Computed values

Task: estimate the r²SCAN result for RaMgSbH in P3m1 (on the lattice of RaMgAsH).
Answer: direction-averaged hole mass mh (harmonic mean) 0.411 mₑ, Voigt–Reuss–Hill shear modulus 30.89 GPa, polycrystalline Young's modulus (Hill) 79.09 GPa, elastic constant C11 124.9 GPa and elastic constant C12 52.70 GPa

Q: What does GGA-PBEsol give for Zn7HgSe7Te in P3m1 (-2% uniaxial strain along [0001])?
A: The direction-averaged hole mass mh (harmonic mean) is 0.256 mₑ, the elastic strain energy is 2.995 meV/atom and the uniaxial stress (tension positive) is -1.926 GPa.